| Compound | Symmetry | Case | Functional | Remark | Result | expt. |
|---|---|---|---|---|---|---|
| Cl2MnS4Sc2 | I4/mmm, No. 139 | +1.5% shear strain between [110] and [001] | DFT (LDA) | doubtful: the average over energy may be far from the value at the Fermi level itself, and can even change the other way | spin polarisation in the vicinity of the Fermi level 86.05 % | - |
| Fe3LaSn2 | P6/mmm, No. 191 | +0.8% biaxial strain in the (0001) plane | DFT-PBE | - | mean atomic volume 19.7 Å3/atom | - |
| AsNb4P5Ta2 | Cm, No. 8 | -2% uniaxial strain along [010] | DFT (r2SCAN) | - | ΔE vs. the undeformed cell 5.206 meV per atom; stress along the uniaxial loading direction (positive for tension) -5.143 GPa | - |
| Pb2S2SeZn | Cm, No. 8 | - | GW (G0W0@PBE) | doubtful: the cell's symmetry or starting geometry may have kept it from a lower structure | calculated band gap 0.78 eV | - |
| CdCl2 | R-3m, No. 166 | -0.75% biaxial strain in the (0001) plane | r2SCAN+D3(BJ) | - | lowest zone-center optical phonon frequency (negative if imaginary) 137.0 cm-1 | - |
| CsI4Sc | Cmmm, No. 65 | - | PET-MAD-S 1.6 (machine-learned potential) | without LO-TO splitting | maximum zone-center phonon frequency (no LO-TO splitting) 240 cm-1 | - |
| Li2NbO6Ta | C2, No. 5 | -0.5% uniaxial strain along [010] | DFT-PBE | doubtful | electron effective mass 4.28 m0 | - |
| wurtzite SZn | - | started as wurtzite | DFT-PBEsol | - | ΔHf -0.91 eV atom⁻¹ | SZn (β, F-43m): formation enthalpy -203 kJ/mol |